[DFT-PBEsol] Sc4HfN4 (I4/m): computed energy gap = 0.00 eV
[DFT-r2SCAN] AlReFe2 (P4/mmm, no. 123): site magnetic moment (max.) = 2.47 Bohr magnetons, magnetisation μ_0M = 0.00 T, magnitude of the spin polarization at the Fermi level = 0.00 %, min(E_non-FM) − E_FM = -330 meV per magnetic atom
[DFT-r2SCAN] gamma-AlBaF5: computed energy gap = 8.47 eV
[DFT-r2SCAN] Cd2Au4Sr (I4/mmm, no. 139), (211) surface plane: WF = 3.86 eV